DFT results

* ordered Cd$_{0.6}$Hg$_{0.4}$S$_{0.8}$Se$_{0.2}$ (No. 119): PET-OMat-S (machine-learned potential) formation energy -0.45 eV per atom
* La$_{2}$Rh (No. 166): DFT (PBEsol) formation energy -0.48 eV per atom
* Mo$_{2}$Ag$_{2}$CoAl$_{3}$ (No. 99): SCAN (remark: doubtful: it includes the strain energy of another functional's geometry) formation energy 0.07 eV per atom
* CuZnHgBS$_{4}$ (No. 82): HSE06 hybrid DFT formation energy -0.50 eV per atom
* ordered Cs$_{2}$AuP$_{0.5}$Sb$_{0.5}$ (No. 38): HSE06 hybrid DFT formation energy -0.52 eV per atom
* NdIrAs (No. 109): MS-B86bl (remark: doubtful: it includes the strain energy of another functional's geometry) formation energy -0.85 eV per atom
* CaSnAs$_{2}$O$_{8}$ (No. 12): DFT (PBEsol) formation energy -1.77 eV per atom
* Cu$_{2}$CdSnS$_{3}$Se (No. 8), Cm-ordered, unlike-pair fraction 50%: PET-OMAD-S (machine-learned potential) formation energy -0.35 eV per atom
* LaMn$_{2}$Si$_{2}$C (No. 123), moments aligned ferromagnetically: BLYP formation energy -0.33 eV per atom
* Pd$_{4}$Ag$_{5}$ (No. 12): DFT (PBEsol) formation energy -0.04 eV per atom
* BaNiGe$_{2}$ (No. 63): MACE-MPA-0 (machine-learned potential) formation energy -0.45 eV per atom
* Cu$_{2}$LaYS$_{4}$ (No. 119): DFT (PBEsol) formation energy -1.22 eV per atom